{"compound": "Nb4N3", "space_group": "I4/mmm, #139", "system": "niobium-site vanadium, most stable of the symmetry-inequivalent sites", "method": "PBEsol on r2SCAN geometries", "magnetic moment on the V atom [Bohr magnetons]": 0}
{"compound": "Pt", "space_group": "Fm-3m", "system": "V on Pt's site at the coherent twin boundary on (111)", "method": "r2SCAN", "local magnetic moment on V in the bulk-like region away from the fault [Bohr magnetons]": 0.83}
{"compound": "Ti3SiC2", "space_group": "P63/mmc, #194", "system": "vanadium at an interstitial site", "method": "PBEsol on r2SCAN geometries", "magnetic moment on the V atom [Bohr magnetons]": 0}